Compound & Symmetry & Theory & Atomic volume [Å³ per atom] \\
\hline
PoSSe & P3m1, trigonal & r2SCAN+rVV10 & 27.7 \\